formula & space group & case & functional & remark & result \\
\hline
GeHfOs & P-62m & structure optimized with r2SCAN & r²SCAN with spin–orbit coupling + Boltzmann transport with a constant mean free path & the same calculation in r2SCAN missed its lab check; a component's sign depends on the scattering that is assumed; so anisotropic that a polycrystal's value can lie far from the mean & ordinary weak-field Hall coefficient at 295 K (negative if electron-like) (field along a) -1.48 ×10⁻¹⁰ m³/C; ordinary weak-field Hall coefficient at 295 K (negative if electron-like) (field along c) -14.2 ×10⁻¹⁰ m³/C; ordinary weak-field Hall coefficient at 295 K (negative if electron-like) (averaged over directions) -5.73 ×10⁻¹⁰ m³/C \\
Cu4Lu3Si4 & Immm & crystal structure from r²SCAN, cell edges a, b, c in order of increasing length & LAK + Boltzmann transport with a constant mean free path & the same calculation in r2SCAN missed its lab check; a component's sign depends on the scattering that is assumed; so anisotropic that a polycrystal's value can lie far from the mean & ordinary weak-field Hall coefficient at 295 K (negative if electron-like) (field along a) 5.60 ×10⁻¹⁰ m³/C; ordinary weak-field Hall coefficient at 295 K (negative if electron-like) (field along b) 3.35 ×10⁻¹⁰ m³/C; ordinary weak-field Hall coefficient at 295 K (negative if electron-like) (field along c) 11.7 ×10⁻¹⁰ m³/C; ordinary weak-field Hall coefficient at 295 K (negative if electron-like) (averaged over directions) 6.87 ×10⁻¹⁰ m³/C \\
SrAg4Sb2 & R-3m & r2SCAN structure & HSE06 + Boltzmann transport with a constant relaxation time & the same calculation in r2SCAN missed its lab check on Hall coefficients for a constant mean free path; the mean Hall coefficient's sign depends on the scattering that is assumed & ordinary weak-field Hall coefficient at 295 K (negative if electron-like) (field along a) -28.4 ×10⁻¹⁰ m³/C; ordinary weak-field Hall coefficient at 295 K (negative if electron-like) (field along c) 99.2 ×10⁻¹⁰ m³/C; ordinary weak-field Hall coefficient at 295 K (negative if electron-like) (averaged over directions) 14.2 ×10⁻¹⁰ m³/C \\
CaAg2Ge2 & I4/mmm & r2SCAN structure & PBEsol + Boltzmann transport with a constant mean free path & the same calculation in r2SCAN missed its lab check; the mean Hall coefficient's sign depends on the scattering that is assumed & ordinary weak-field Hall coefficient at 295 K (negative if electron-like) (field along a) 0.492 ×10⁻¹⁰ m³/C; ordinary weak-field Hall coefficient at 295 K (negative if electron-like) (field along c) 0.110 ×10⁻¹⁰ m³/C; ordinary weak-field Hall coefficient at 295 K (negative if electron-like) (averaged over directions) 0.365 ×10⁻¹⁰ m³/C \\
hexagonal B2Mg & - & structure optimized with r2SCAN & HSE06 + Boltzmann transport with a constant mean free path & the same calculation in r2SCAN missed its lab check & ordinary weak-field Hall coefficient at 295 K (negative if electron-like) (field along a) -0.015 ×10⁻¹⁰ m³/C; ordinary weak-field Hall coefficient at 295 K (negative if electron-like) (field along c) 3.31 ×10⁻¹⁰ m³/C; ordinary weak-field Hall coefficient at 295 K (negative if electron-like) (averaged over directions) 1.09 ×10⁻¹⁰ m³/C \\
Rh3Pb2S2 & R-3m & r2SCAN structure & PBEsol + Boltzmann transport with a constant relaxation time & the same calculation in r2SCAN missed its lab check on Hall coefficients for a constant mean free path & ordinary weak-field Hall coefficient at 295 K (negative if electron-like) (field along a) -6.09 ×10⁻¹⁰ m³/C; ordinary weak-field Hall coefficient at 295 K (negative if electron-like) (field along c) -0.489 ×10⁻¹⁰ m³/C; ordinary weak-field Hall coefficient at 295 K (negative if electron-like) (averaged over directions) -4.23 ×10⁻¹⁰ m³/C \\
CuGe4Zr2 & Cmcm & r2SCAN-relaxed structure, c < a < b & r²SCAN + Boltzmann transport with a constant relaxation time & this method missed its lab check on Hall coefficients for a constant mean free path; so anisotropic that a polycrystal's value can lie far from the mean & ordinary weak-field Hall coefficient at 295 K (negative if electron-like) (field along a) 10.8 ×10⁻¹⁰ m³/C; ordinary weak-field Hall coefficient at 295 K (negative if electron-like) (field along b) 0.429 ×10⁻¹⁰ m³/C; ordinary weak-field Hall coefficient at 295 K (negative if electron-like) (field along c) 11.2 ×10⁻¹⁰ m³/C; ordinary weak-field Hall coefficient at 295 K (negative if electron-like) (averaged over directions) 7.48 ×10⁻¹⁰ m³/C \\
B2CLaPt2 & I4/mmm & structure optimized with r2SCAN & HSE06 + Boltzmann transport with a constant relaxation time & the same calculation in r2SCAN missed its lab check on Hall coefficients for a constant mean free path & ordinary weak-field Hall coefficient at 295 K (negative if electron-like) (field along a) -1.05 ×10⁻¹⁰ m³/C; ordinary weak-field Hall coefficient at 295 K (negative if electron-like) (field along c) -2.22 ×10⁻¹⁰ m³/C; ordinary weak-field Hall coefficient at 295 K (negative if electron-like) (averaged over directions) -1.44 ×10⁻¹⁰ m³/C \\